Simulation summary

When the gas-phase dissociation Ti(OMe)3 → Ti(OMe)2 + OCH3 is calculated with CCSD(T)//ωB97X-D3(BJ) (remark: not checked against measurements), the bond dissociation energy at 0 K is 4.83 eV. When an O atom (in ClMoO2; bonded to Mo; accepting an H bond from S; one of 2 alike) of the adsorbed product of the step S-H* + MoO2Cl2 → S-MoO2Cl* + HCl on zinc-blende ZnS(110), with one H2S for each top Zn, a third of them split into SH and H (coverage 0.82 per nm²) is calculated with HSE06 ΔSCF on r2SCAN+rVV10 geometries (remark: its lab check passed, but had no case like this; the surface is metastable, as it has a lower form; the product may have lower forms; less sure, as electrons probably drifted into a level that the hole pulls down), the core-level O 1s binding energy (from the vacuum level of the adsorbate-free surface, calibrated to one measured line) is 535.60 eV. We ran PBEsol on Si migration by the vacancy mechanism in hcp Ru in P63/mmc (path: the lowest for long-range travel, on Ru's site, paired with a vacancy of Ru) and found that its migration barrier is 1.86 eV. We ran r2SCAN+rVV10 on the reaction GaCl3(g) + H* → GaCl2* + HCl(g) (exchange with a surface group; the molecule's Cl atom bonds to the surface group's H atom, and the rest of the molecule stays on the surface) at a surface Ga atom on H-terminated GaN(0001) (H on three top atoms in four, 1.05 nm² cell) (remark: not checked against measurements; a lower path may exist) and found that its activation barrier (from the adsorbed state) is 1.62 eV, its transition-state energy (relative to the separated reactants) is -0.06 eV and its reverse barrier (from the adsorbed products) is 1.18 eV. We ran ωB97M-V//r2SCAN+rVV10 on the reaction C4H10O3P* + H2O → BuPO3H2 + OH* at a full inhibitor layer of butylphosphonic acid (bound by BuPO3H2 + OH* → PC4H10O3* + H2O; 0.7 per nm²) on amorphous SiO₂ with a methylated surface, used as a model of SiOCH, having 2.8 Si-CH₃ and 1.4 OH per square nanometer (1.45 nm² cell) (remark: r2SCAN+rVV10 missed its lab check on layers' densities and losses; one patch of a glass that a learned potential made; the products lie above the transition state; the saddle covers only an earlier part of the step; the slab may have a lower form) and found that its activation barrier (from the adsorbed state) is 0.63 eV and its transition-state energy (relative to the separated reactants) is 0.18 eV. When a full inhibitor layer of imidazole (bound by imidazole + OH* → C3H3N2* + H2O) on a-HfO₂ (6.7 OH/nm²) (1.19 nm² cell, 3.3 molecules per nm²) is calculated with r2SCAN+rVV10 (remark: one patch of a glass that a learned potential made; some protons have moved; the full layer is unfavourable at 200 °C and 100 Pa), the fraction of the surface covered by the molecules' van der Waals spheres is 0.64, the diameter of the widest opening is 4.7 Å and the mean height of the molecules' top atoms above the surface is 2.6 Å. When Hf₀.₅Zr₀.₅O₂ with the monoclinic P21/c structure, Ca acceptors on 6.25% of the cation sublattice, O-site vacancies (3.12%) providing charge compensation (clamped to the polar phase's (111) plane at +2% biaxial strain, in its own lowest orientation, one quasi-random Hf15Zr15Ca2O62 cell) is calculated with r2SCAN+rVV10, the mean Born effective charge of Ca is 2.59 e, the mean Born effective charge of Hf is 5.14 e, the mean Born effective charge of Zr is 5.20 e and the mean Born effective charge of O is -2.59 e. We ran DD-PBE0 on HSE06 geometries on a substitutional silver impurity at the gallium site in InGaZnO₄ (IGZO) in P2/m, monoclinic (Ga and Zn ordered in rows, charge -1, spin 1/2, about Cs symmetry, nucleus: Ag with 5 O at 2.09 to 2.23 Å, part of the defect and with the most spin) and found that its net spin on the atom (in its Voronoi cell) is 0.502 electrons. We ran rev-vdW-DF2//r2SCAN+rVV10 on the reaction HfCl3* + F* + SiCl4(g) → HfCl4* + SiFCl3(g) at a top Hf atom (originally bonded to 6 F) on HfOF₂ in the amorphous phase (1.39 nm² cell) (remark: not checked against measurements; a state may be metastable; one site of one small amorphous model) and found that its reaction energy of the ligand's uptake is 0.07 eV. We ran RPBE//r2SCAN+rVV10 on the reaction O-H* + MoCp2H2 → O-MoH2(C5H5)* + CpH (MoCp2H2 = bis(cyclopentadienyl)dihydridomolybdenum) on O-terminated TiN(111) with 1 ML O on the sites of the next N layer and H on 1/3 of the O atoms (0.93 nm² cell) (remark: not checked against measurements; the gaseous product is hardly bound there) and found that its reaction energy (from the separated reactants to the adsorbed products) is 2.42 eV. When the gas-phase dissociation GaCl3(OMe2)⁻ (in loosely held pieces) → GaCl2(OMe2)⁻ (as loosely held pieces) + Cl is calculated with ωB97M-V//ωB97X-D3(BJ) (remark: not checked against measurements), the dissociation energy at 0 K is 2.90 eV. When HfNi3 in R-3m (r2SCAN structure) is calculated with r2SCAN, the mean Fermi velocity is 4.30 ×10⁵ m/s. We ran r2SCAN+rVV10//rev-vdW-DF2 on Ta((CH3)3CN)(N(CH3)2)3(NH) adsorbed on N-terminated ε-TaN(10-11) (remark: the same calculation in rev-vdW-DF2 missed its lab check) and found that its formation energy (against Ta(s), CH4(g), NH3(g) and H2(g)) is 3.14 eV. When L21 Cu₂InTi (r2SCAN structure) is calculated with PBEsol, the ballistic conductance per area (across the (001) plane) is 0.566 ×10¹⁵ S/m², the ballistic conductance per area (across the (110) plane) is 0.601 ×10¹⁵ S/m² and the ballistic conductance per area (across the (111) plane) is 0.640 ×10¹⁵ S/m². We ran r2SCAN on an O vacancy with added 2 H near the interface of amorphous Al2O3 on amorphous InGaZn4O7 (1.9 Å into the amorphous Al2O3 from interface 1) (remark: one site in one model; a lower structure may be missing; the passivant doesn't stay bonded at the defect; its depth differs with its charge; not checked against measurements) and found that its binding energy (positive if bound) relative to 2 free H atoms (Fermi level at the VBM of amorphous InGaZn4O7) is 7.44 eV, its binding energy (positive if bound) relative to 2 free H atoms (Fermi level at mid-gap of amorphous InGaZn4O7) is 6.12 eV and its binding energy (positive if bound) relative to 2 free H atoms (Fermi level at the CBM of amorphous InGaZn4O7) is 4.80 eV. We ran r2SCAN on N occupying the oxygen site in amorphous 1:4:1 In-Ga-Zn oxide (at an O site originally bonded to Ga at 1.83 Å, Ga at 1.92 Å, Ga at 2.15 Å, Fermi level at the conduction band minimum, against ½N2 and ½O2) (remark: a learned potential made the glass; not checked against measurements, and a related check on crystals missed; a single hole may be bound too weakly; one site in one model) and found that its formation energy (charge 0) is 4.58 eV. We ran r2SCAN+rVV10 on a Cl atom (bonded to Si of the surface; one of 3 alike) of reacted AlCl3 (split into Al (on N) and 3 × Cl (on Si)) on clean β-Si₃N₄(0001) surface (coverage 0.67 per nm²) (remark: the surface is metastable, as it has a lower form; other products may be lower) and found that its bond length Cl-Si (to the surface) is 2.08 Å and its height above the adsorbate-free surface's top heavy atom is 1.6 Å. We ran ωB97M-V/SMD//B3LYP-D4 on the aqueous oxidation of the Si-H bond of Si(GeH3)2F-H (a cluster model of SiGe) by peracetic acid (3 further explicit waters, etchant at 1 mol/L, multistep oxidation) (remark: this method missed its lab check) and found that its electronic energy of the reactant complex relative to the separated reactants is -36.3 kJ/mol, its electronic energy of the first transition state relative to the separated reactants (Si-O forms and 2 H transfers) is -8.3 kJ/mol, its electronic energy of the intermediate relative to the separated reactants (adduct) is -16.4 kJ/mol, its electronic energy of the second transition state relative to the separated reactants (H-O forms, Si-H breaks, O-O breaks and H transfer) is 41.4 kJ/mol and its electronic energy of the product complex relative to the separated reactants is -487.3 kJ/mol. We ran r2SCAN+rVV10 on the reaction HF(g) → HF(surface, split or whole) on hydroxylated wurtzite ZnO(0001) with 5.6 bridging OH per nm², plus 5.5 HF per nm² adsorbed on it (1.08 nm² cell) (remark: not checked against measurements; a rebuilt layer, which a real surface needn't reach; the polar slab has an unscreened field) and found that its mean reaction energy (from zero up to this coverage) is -1.65 eV and its mean reaction energy (from 3.7 per nm² up to this coverage) is -1.52 eV. When perovskite SrTiO3 with 1 Ga for Ti and 1 interstitial H in 4 formula units (lowest arrangement found, stress-free, space group Pm) is calculated with DD-PBE0 on r2SCAN+rVV10 geometries (remark: not checked against measurements), the calculated band gap is 3.54 eV. We ran optB88-vdW//rev-vdW-DF2 on the reaction SiHI2* → SiI2* + H* on Si-terminated tetragonal WSi2(112) (remark: not checked against measurements; a pose with a barely broken bond is lower) and found that its reaction energy (each species adsorbed separately) is -0.34 eV. When the ligand transfer F* + SiCl4 → Cl* + SiFCl3, which hands Cl to a top Ga atom (originally bonded to 3 F and 2 O; already with 1 Cl in place of as many F) on fluorinated β-Ga2O3(010), with 11.6 F per nm² (1.37 nm² cell) is calculated with r2SCAN+rVV10 (remark: the surface is metastable, as it has a lower form), the length of the new Cl-Ga bond in the product is 2.41 Å. When the reaction MoOCl4 → MoCl4* + O* at a full inhibitor layer of butanethiol (bound by BuSH → C4H9S* + ½ H2; 5.9 per nm²) on bare Mo(110) (1.54 nm² cell, gas at 10 Pa) is calculated with transition-state theory on rev-vdW-DF2//r2SCAN+rVV10 (remark: not checked against measurements; each molecule is taken to wait as the bound ion; from a constrained structure, not a true saddle; the adsorbed precursor is ionized, so this holds only at about one per cell; the inhibitors move aside, over an unknown barrier; the top may be a constrained point on the way into the layer; with estimated vibrations), the Arrhenius activation energy of the reaction from the adsorbed state (400 °C) is 1.45 eV, the log10 of the rate constant of the reaction from the adsorbed state in s⁻¹ (400 °C) is 1.3 and the log10 of the forward rate per site in s⁻¹, ignoring the reverse reaction (400 °C) is 0.0. When a free-standing Hf₀.₅Zr₀.₅O₂ slab (parent phase: polar orthorhombic Pca21, orientation: (011), cation layers: 8) (polar axis c, Hf and Zr in alternate planes, with 1 × (3 O replaced by 2 N) on each face per 37 Å² cell) is calculated with r2SCAN+rVV10 (remark: the same calculation in HSE06 missed its lab check; the k-mesh can miss a band edge), the ionisation energy (from the bulk band edge, polarization's positive face) is 6.41 eV and the ionisation energy (from the bulk band edge, polarization's negative face) is 6.99 eV.